hybrid DFT (HSE06) gives LaRbS2 in No. 166 an optical permittivity ε_opt of 4.22, a refraction index of 2.05, a birefringence of 0.211, a reflectivity below the band gap of 0.119 and an electronic polarizability αe of 15.0 Å³ per formula unit.
hybrid DFT (HSE06) predicts that Fe2DyBaO5 in No. 51 has an optical permittivity ε_opt of 4.76, a refraction index of 2.18, a birefringence of 0.108, a reflectivity below the band gap of 0.138 and an electronic polarizability αe of 15.5 Å³ per formula unit.